First-principles data

Crystal & Space group & System & Functional & Remark & Equilibrium activation energy of diffusion by Zr vacancies, from its most stable site (Zr-rich) [eV] & Equilibrium activation energy of diffusion by Zr vacancies, from its most stable site (B-rich) [eV] \\
\hline
B2Zr & P6/mmm, hexagonal & Na dissolved, element-rich limits at μi = μi(pure element) or where a vacancy formation energy reaches zero, other compounds neglected & PBEsol on r2SCAN geometries & the same calculation in r2SCAN missed its lab check; may not be converged with the cell's size; this route is in doubt & 11.22 & 7.97 \\